DFT results

Crystal, Space group, Functional, Remark, Density of states within about 0.4 eV of the Fermi level [states/eV per atom]
Zr₄MoHfN₆, No. 6, HSE06, -, 0.250
Yb₄SiSe₃, No. 69, r2SCAN, "doubtful: the average over energy may be far from the value at the Fermi level itself, and can even change the other way", 6.167
Ta₇ZrC₄, No. 6, r2SCAN, -, 0.409
Pt₃PdSi₄, No. 6, HSE06, -, 0.205